First-principles data

DFT-PBEsol gives NaCl-type CsH a density ρ of 3.642 g/cm³, an average nearest-neighbor distance of 3.125 Å, a cell parameter a of 6.251 Å and a mean Cs-site bond distance (CN = 6) of 3.125 Å. In experiments on CsH (Fm-3m), the density is 3.42 g/cm³ (rock salt, direct determination) and a = 6.376 Å (rock salt, X-ray diffraction).
r²SCAN+rVV10 gives ZnMg$_{3}$O$_{4}$ (P4/mmm) a VRH shear modulus G of 120.5 GPa, a VRH Young's modulus of 294.4 GPa and an energy relative to the R$\bar{3}$m phase of -1.46 meV atom⁻¹.
DFT-PBEsol gives AlRu$_{4}$NbTi$_{2}$ (R$\bar{3}$m) (+1.6% equibiaxial strain in (11$\bar{2}$0)) an electronic density of states near the Fermi level (within about 0.2 eV) of 0.171 states/eV per atom.
PW91 gives an ultrathin sheet of MoWSe$_{4}$ (biaxial strain ε$_{∥}$ = -1%) a direction-averaged hole mass m$_{h}$ (harmonic mean) of 0.557 m_0.
PBE+D3(BJ) predicts that SiGeN$_{2}$F$_{2}$ (Cmmm) (at 6 GPa) (remark: doubtful) has a min. N–1NN distance of 1.772 Å.
DFT-PBEsol predicts that monoclinic GaInO$_{3}$ (C2/m) (+1.6% equibiaxial strain in (001)) has a strain energy E$_{s}$ of 5.014 meV atom⁻¹ and a direction-averaged in-plane stress σ$_{ip}$ (positive for tension) of 4.268 GPa.
LAK gives Ta10Ge3Si3 (Fmm2) (+3% uniaxial strain along [001]) a calculated bandgap of 0.00 eV.
DFT-PBEsol gives SnBi$_{2}$ZnO$_{6}$ (R3) (+1.5% strain applied along the [11$\bar{2}$0] axis) a calculated bandgap of 2.93 eV.
PBE+D3(BJ) predicts that GaB$_{3}$N$_{2}$P$_{2}$ (Cm) (+2% equibiaxial strain in (001)) has a maximum first-shell bond length around boron of 1.688 Å and an out-of-plane strain normal to (001) of -1.049 %.
DFT (LDA) predicts that Ni4Al2BiSb (Pm, no. 6) (-0.5% [001] uniaxial strain) has a cell parameter a of 5.243 Å, a b lattice parameter of 3.844 Å, a lattice parameter c of 5.728 Å, a density ρ of 8.911 g/cm³, an average nearest-neighbor distance of 2.447 Å and a min. Ni–1NN distance of 2.377 Å.
r²SCAN+rVV10 predicts that GaTiCl$_{6}$ (R3) has a volume per atom of 23.7 A^3/atom.
DFT-PBEsol predicts that B1 ZnO has a calculated bandgap of 0.66 eV. Experiment gives ZnO (P63mc) a band gap of 3.2 eV (300 K).
DFT-PBEsol gives VWO$_{4}$ (Cmmm) (FM) a magnetic moment of 0.34 μ_B/atom.
hybrid DFT (HSE06) predicts that Ti$_{2}$ZrHfO$_{8}$ (Cmm2) (-0.5% strain applied along the [100] axis) has a calculated bandgap of 3.91 eV.
r²SCAN+D3(BJ) gives Al$_{2}$GaB$_{3}$N$_{6}$ (Cm) (-0.75% strain applied along the [010] axis) a calculated min. direct gap of 2.665 eV.
PBE+D3(BJ) predicts that Ga$_{8}$Te$_{3}$Se$_{3}$S$_{2}$ (Pm) (+6.75% [100]/[010] shear strain) has a direction-averaged hole mass m$_{h}$ (harmonic mean) of 0.213 m_0, a strain energy E$_{s}$ of 11.53 meV atom⁻¹ and a shear component of the stress tensor of 2.111 GPa.